Simulation summary

With ωB97M-V//ωB97X-D3(BJ), we obtain for the process Sr(O₂CH)₂(g) + e⁻ → Sr(O₂CH)(g) + O₂CH⁺(g, rearranged) + 2e⁻ (remark: not checked against measurements) a thermodynamic threshold (T = 0 K) of 13.18 eV.

Calculations on tricarbonyl(trimethylenemethane)ruthenium adsorbed on a full inhibitor layer of diethyl sulfide (bound by Et2S → C4H9S* + ½ H2; 2.7 per nm²) on clean (111) facet of Cu (1.48 nm² cell) with r2SCAN+rVV10 yield a d_min(Ru_molecule–H_inhibitor) of 3.31 Å, a height of the precursor Ru atom above the topmost heavy atom of the undisturbed layer of 3.4 Å and a net charge of the adsorbed molecule by Bader charge analysis of -0.02 e.

With rev-vdW-DF2, we obtain for SiClF2 adsorbed on Si-terminated C49-TiSi2(021) (axes a < c < b) a shortest silicon-silicon bond from adsorbate to surface of 2.33 Å, a length of the longest F-Si bond within the adsorbed species of 1.61 Å and a Si-Cl bond length of the adsorbed species of 2.05 Å.

With PBEsol, we obtain for ScRu6P4 (space group P-6m2) (r2SCAN structure) a Sharvin conductance per unit area through the (0001) plane of 0.596 ×10¹⁵ S/m², a Sharvin conductance per unit area through the (101̄0) plane of 0.247 ×10¹⁵ S/m², a Sharvin conductance per unit area through the (112̄0) plane of 0.247 ×10¹⁵ S/m² and a Sharvin conductance per unit area through the (101̄1) plane of 0.520 ×10¹⁵ S/m².

Calculations on the loss of H⁺ from [Ru(NH₂OH)(H₂O)₅]²⁺ to form [Ru(NH₂OH)(OH)(H₂O)₄]⁺ in aqueous solution (ligand, in any protonation state: hydroxylamine) with ωB97M-V/SMD//B3LYP-D4 with no outer waters and a literature proton hydration energy (remark: this method missed its lab check; the method's mean absolute error on like measurements is 4.1 log units) yield an ionisation constant pKa at 25 °C of 6.4 and a Δ_rG° at 25 °C of 36.7 kJ mol⁻¹.

With r2SCAN+rVV10, we obtain for the reaction 1/2 N2(g) → N(surface) on N/NiAl(110) with 1.1 N atoms nm⁻² adsorbed on the originally clean surface (0.92 nm² cell) (remark: this method missed its lab check) a mean ΔE_rxn from zero up to this coverage of -0.53 eV.

Calculations on the 180° domain wall on (21-30) in wurtzite Al0.333Ga0.667N (an IDB* with a kink every 2½ cells, whose step moves those kinks, one random arrangement of 216 sites) with LDA on r2SCAN+rVV10 geometries (remark: not checked against measurements) yield a γ_DW of 368 mJ/m².

With r2SCAN ΔSCF on r2SCAN+rVV10 geometries, we obtain for an O atom (in Cl3H2HfO3Si; bonded to Si and Hf) of the adsorbed product of the step Hf-O-H* + SiCl4 → Hf-O-SiCl3* + HCl (earlier: HfCl4 binds at O-H and loses Cl as HCl, then H2O replaces the grafted group's Cl with OH, releasing HCl (three times)) on α-cristobalite SiO₂(101) with 4.9 Q³ silanols/nm² (coverage 0.61 per nm²) (remark: its lab check passed, but had no case like this; the product may have lower forms) a BE(O 1s) relative to E_vac of the surface prior to adsorption (single-line experimental calibration) of 537.33 eV, an O 1s binding energy shift relative to the substrate peak of -0.65 eV, an O 1s initial-state shift vs. the substrate line of -0.18 eV and a final-state component of the O 1s CLS (referenced to the substrate line) of -0.47 eV.

Calculations on the aqueous cleavage of the Si-H bond of Si(SiH3)3-H (a cluster model of silicon) by water (helped by F⁻) (3 further explicit waters, etchant at 1 mol/L, associative path) with ωB97M-V/SMD//B3LYP-D4 (remark: this method missed its lab check; the change with temperature is unreliable) yield an effective activation Gibbs energy at 80 °C (maximum rise above the lowest preceding minimum, reactants included) of 140.5 kJ mol⁻¹ and a log10 of the pseudo-first-order Eyring rate constant per bond in s⁻¹ at 80 °C and 1 mol/L etchant of -7.9.

Calculations on the gas-phase reaction TiEt(NMe2)3 → TiEt(NMe2)2 + NMe2 with CCSD(T)//PBE0-D3(BJ) (remark: not checked against measurements) yield a bond dissociation enthalpy at 298 K of 364.1 kJ mol⁻¹.

Calculations on the O interstitial in Al₂Lu (space group Fd3̄m, No. 227) with PBEsol + defect scattering theory (remark: not checked against measurements) yield a specific residual resistivity (dilute limit) of 24.5 μΩ cm per at.%.

With PBEsol, we obtain for the Zn interstitial in aluminium nitride (AlN) (in the lowest form on its migration path) (remark: a rival form or path lies close; not checked against measurements) a lowest principal value of the force dipole tensor at defect charge q = 0 (positive when it dilates the crystal) of 12.4 eV, an intermediate eigenvalue of the elastic dipole tensor in charge state 0 (positive for lattice expansion) of 18.9 eV and an elastic dipole tensor, max. principal value (q = 0, > 0 for expansion) of 31.6 eV.

Calculations on an O atom (bonded to 3 In and 1 Zn; to 3 In and 1 Ga without the defect; 2.70 Å from the defect) at interstitial H (charge -1; as a hydroxyl; nearest metals Ga at 2.5 Å, Ga at 2.6 Å, In at 2.7 Å, In at 2.7 Å and In at 2.8 Å) in amorphous 2:1:1 indium-gallium-zinc oxide with LAK on r2SCAN geometries (remark: such values missed their lab check; a learned potential made the glass; metals trap two of the electrons, and in HSE06 such forms are almost never as stable as charge +1; includes a lasting rearrangement of the glass) yield a ¹⁷O quadrupole coupling constant (C_Q) of -1.39 MHz.

With LAK on r2SCAN geometries, we obtain for an O atom (bonded to 1 In, 1 Ga and 2 Zn; 3.18 Å from the defect) at an O vacancy holding one H (charge -1; as H on metal; the missing O was bonded to 1 Ga and 2 Zn; nearest metals Ga at 1.8 Å, Zn at 2.0 Å, Zn at 2.6 Å, Zn at 3.2 Å and Zn at 3.7 Å) in amorphous In-Ga-Zn oxide (In:Ga:Zn = 1:1:2) (remark: such values missed their lab check; a learned potential made the glass; it may ionize in a larger cell; metals trap two of the electrons, and in HSE06 such forms are almost never as stable as charge +1; includes a lasting rearrangement of the glass) a ¹⁷O quadrupole coupling constant (C_Q) of 3.41 MHz.

Calculations on electron-impact ion-pair formation from gas-phase RhCl(PF₃)₂ giving Rh(PF₃)₂⁺ and Cl⁻ with r2SCAN-D4//ωB97X-D3(BJ) (remark: not checked against measurements) yield a thermodynamic threshold (T = 0 K) of 7.75 eV.

With transition-state theory on optB88-vdW//r2SCAN+rVV10, we obtain for the reaction Mo(CO)6 → Mo(CO)5* + CO* at a full inhibitor layer of acetylacetone (enol) (bound by Hacac → C5H7O2* + ½ H2; 2.7 per nm²), less one molecule per cell, on bare W(110) (1.48 nm² cell, gas at 10 Pa) (remark: not checked against measurements; with estimated vibrations) an Arrhenius activation energy E_a with the adsorbed state as initial state, T = 250 °C of 0.48 eV, a lg(k/s⁻¹) for the reaction starting from the adsorbed state, 250 °C of 8.5, a log10 of the reverse rate constant in s⁻¹ at 250 °C of 12.5 and a log10 of the site-normalised forward rate (s⁻¹) at 250 °C, reverse step neglected of 4.2.

Calculations on the ligand redistribution Al(CH₃)₂Cl(g) + SiCl₄(g) → Al(CH₃)Cl₂(g) + SiCl₃CH₃(g) with transition-state theory with Eckart tunneling on PBE0-D3(BJ)//ωB97X-D3(BJ) (remark: not checked against measurements) yield a log₁₀ of the rate coefficient in cm³ molecule⁻¹ s⁻¹ at 100 °C in the high-pressure limit of -27.0, a log₁₀ of the rate coefficient in cm³ molecule⁻¹ s⁻¹ at 200 °C in the high-pressure limit of -24.6, a log₁₀ of the rate coefficient in cm³ molecule⁻¹ s⁻¹ at 300 °C in the high-pressure limit of -22.9 and a log₁₀ of the rate coefficient in cm³ molecule⁻¹ s⁻¹ at 400 °C in the high-pressure limit of -21.8.

With r²SCAN, we obtain for wurtzite AlN with Zn on 8.33% of the cation sites and Si on 8.33% of the cation sites ((0001) film at -1% biaxial strain, one quasi-random Al40Zn4Si4N48 cell) (remark: the same calculation in HSE06 missed its lab check) a calculated VBM–CBM gap (counting any defect levels) of 3.97 eV.

With transition-state theory on r2SCAN+rVV10, we obtain for the reaction Ru(C6H6)(chd) → Ru(chd)* + C6H6* (Ru(C6H6)(chd) = (benzene)(1,3-cyclohexadiene)ruthenium) at a full inhibitor layer of acetic acid (bound by AcOH → C2H3O2* + ½ H2; 5.6 per nm²) on bare TiN(100) slab (1.78 nm² cell, gas at 10 Pa) (remark: not checked against measurements; from a constrained structure, not a true saddle; the final products' energy is unknown; with estimated vibrations) a log10 of the net rate per site in s⁻¹ at 150 °C, for this reaction in the absence of competing ones of -69.5, a log10 of the net rate per site in s⁻¹ at 250 °C, for this reaction in the absence of competing ones of -56.4 and a log10 of the net rate per site in s⁻¹ at 350 °C, for this reaction in the absence of competing ones of -47.5.

Calculations on Si substituting for Al at the Σ11 (113)[1-10] symmetric tilt grain boundary in L12 Al3Sc (0.9 solute atoms per nm²) with LAK + Landauer transport (remark: the same calculation in r2SCAN missed its lab check on pure metals' clean boundaries; may not be converged) yield an impurity-induced excess boundary resistance (resistance × area) of -0.020 fΩ m², an areal resistance of 1.76 fΩ m², an average probability of electron reflection of 50.1 % and an area-normalised Landauer conductance, G/A of 0.2848 ×10¹⁵ S/m².

With harmonic transition-state theory on RPBE//rev-vdW-DF2, we obtain for the reaction Ni(CH3N(CH3)CHCH(CH3)O)* → Ni* + CH3N(CH3)CHCH(CH3)O* on Si-terminated NiSi2(111) a log10 of the forward rate constant in s⁻¹ at 200 °C of 9.8, a log10 of the forward rate constant in s⁻¹ at 300 °C of 10.6, a log10 of the forward rate constant in s⁻¹ at 400 °C of 11.1 and a log₁₀(k_−1/s⁻¹), reverse step, per site with θ = 1 for each reacting adsorbate, T = 300 °C of 10.4.

Calculations on off-center substitutional C at the Zr site in Al₃Zr₄ (space group P6/mmm, No. 191) (the 2e Zr site) with LAK + defect scattering theory (remark: not checked against measurements; a host atom left its site as it relaxed) yield an isotropic average of the dilute-limit defect resistivity per at.% of 51.8 μΩ cm per at.%.

With transition-state theory on HSE06-D3(BJ)//r2SCAN+rVV10, we obtain for the reaction Si-H* + GaMe3 → Si-GaMe2* + CH4 (ligand exchange on a hydrogen-ended surface) on Si(111) slab whose topmost Si atoms each carry one H (1.15 nm² cell) (remark: not checked against measurements) a log10(r/s⁻¹) per free site from the gas at 1 Torr and 100 °C of -9.7, a log10(r/s⁻¹) per free site from the gas at 1 Torr and 200 °C of -7.6, a log10(r/s⁻¹) per free site from the gas at 1 Torr and 300 °C of -6.2, a log10(r/s⁻¹) per free site from the gas at 1 Torr and 400 °C of -5.2, a base-10 logarithm of the forward reaction rate constant (s⁻¹) from the adsorbed complex at 100 °C of -4.2 and a base-10 logarithm of the forward reaction rate constant (s⁻¹) from the adsorbed complex at 200 °C of -0.9.

With RPBE ΔSCF on r2SCAN+rVV10 geometries, we obtain for a surface Mo atom (bonded to 2 O and 10 Mo, and to C of the adsorbate; 1.1 Å below the adsorbate-free surface's top heavy atom) beside reacted ZnEt2 (split into C2H5Zn (on Mo) and C2H5 (on Mo)) on Mo(110), with half a layer of O in threefold hollows (2×1) (coverage 0.89 per nm²) (remark: its lab check passed, but had no case like this; other products may be lower) an E_B(Mo 3d5/2) (E_F = 0, calibrated to one experimental line) of 228.32 eV and a Mo 3d5/2 binding energy shift relative to the substrate peak of 0.43 eV.

Calculations on the band of the bend of SiH bonded to three Ge (mixed with the bend of SiH bonded to two Ge and Si; 2 modes per cell) at the reacting site before the step Si-H* + Hf(NMe2)4 → Si-Hf(NMe2)3* + HNMe2 on Si0.5Ge0.5(100)-(2×1), with one H on each dimer atom (1.2 nm² cell) with r2SCAN+rVV10 (remark: one random arrangement of the alloy) yield an intensity-weighted average harmonic wavenumber of 607 cm^-1 and an ω_harm (D in place of H) of 451 cm^-1.

With ωB97X-D3(BJ), we obtain for gaseous CuCp(OH) (name: (cyclopentadienyl)(hydroxo)copper) a charge on the Cu atom from Hirshfeld population analysis (HPA) of 0.53 e, a cyclopentadienyl Hirshfeld charge q(Cp) of -0.17 e, a q_Hirshfeld(OH) of -0.36 e, a spin population (Hirshfeld) of the copper atom of 0.49, a Hirshfeld spin density on the cyclopentadienyl ligand of 0.33 and a Hirshfeld spin population on the hydroxo ligand of 0.18.

Calculations on a Ga atom (bonded to 4 O; 3.49 Å from the defect) at an O vacancy holding one H (charge -1; as H on metal; the missing O was bonded to 2 Ga and 1 Zn; nearest metals Ga at 1.8 Å, Ga at 1.9 Å, Zn at 2.4 Å, Zn at 3.1 Å and Zn at 3.3 Å) in underdense amorphous InGaZnO₄ of density 5.24 g/cm³ with HSE06 on r2SCAN geometries (remark: such values missed their lab check; a learned potential made the glass; metals trap two of the electrons, and in HSE06 such forms are almost never as stable as charge +1) yield a ⁷¹Ga quadrupole coupling constant (C_Q) of 22.9 MHz.

Calculations on solid Co(hmds)(tmeda)(C4H14NSi2) (C4H14NSi2 has SMILES C[SiH](C)[N-][SiH](C)C) (molecular crystal, space group P21, 2 formula units per primitive cell) with rev-vdW-DF2 (remark: this method missed its lab check on differences between like compounds; this functional's sublimation energies depend on the pseudopotentials) yield a sublimation energy at 0 K without ZPE of 142.2 kJ mol⁻¹, a subl. enthalpy (298 K, ΔE_static − 2RT approximation) of 137.2 kJ mol⁻¹, a negative of the intermolecular lattice energy of 149.5 kJ mol⁻¹ and an energy change upon gas-phase geometry optimization of a molecule extracted from the crystal of -7.3 kJ mol⁻¹.

With PBEsol, we obtain for monoclinic (P21/c) ZrO2 with Mg on 3.12% of the cation sites and compensating vacancies on 1.56% of the O sites (clamped to the polar phase's (001) plane at +2% biaxial strain, in its own lowest orientation, one quasi-random Zr31MgO63 cell) (remark: not checked against measurements) a smallest pseudocubic lattice constant of 5.146 Å, a length of the middle pseudocubic axis of 5.150 Å and a longest pseudocubic lattice parameter of 5.353 Å.

Calculations on the isolated neutral Ca–In diatomic system (lowest electronic state found) with scalar-relativistic r2SCAN yield a highest occupied molecular orbital (HOMO) energy at r = 2 Å of -3.61 eV, a highest occupied molecular orbital (HOMO) energy at r = 2.2 Å of -3.73 eV, a highest occupied molecular orbital (HOMO) energy at r = 2.4 Å of -3.62 eV, a highest occupied molecular orbital (HOMO) energy at r = 2.6 Å of -3.41 eV and a highest occupied molecular orbital (HOMO) energy at r = 2.8 Å of -3.58 eV.

Calculations on the gas-phase reaction SiH3OH → SiH2O + H2 with r2SCAN+rVV10//PBE0-D3(BJ) (remark: the same calculation in ωB97M-V missed its lab check on main-group barriers) yield an enthalpy of activation at 298 K for a single step of 253.3 kJ mol⁻¹.

Calculations on polar orthorhombic (Pca21) HfO2 with Ga on 18.8% of the cation sites and compensating vacancies on 4.69% of the O sites (stress-free, one quasi-random Hf26Ga6O61 cell, single domain, axis 1 the long one and 3 along the polarization as counted from fluorite) with LDA (remark: not checked against measurements) yield a second-order elastic constant C44 of 77 GPa, a second-order elastic constant C55 of 57 GPa and a second-order elastic constant C66 of 97 GPa.